Computed values

We ran HSE06 on Ag2CuAsS4 [I-4] and found that its calculated min. direct gap is 1.55 eV, its bandgap calculated with spin–orbit coupling (SOC) is 1.53 eV, its calculated density is 4.69 g/cc and its E_hull (compound itself excluded from the hull) is 8 meV per atom.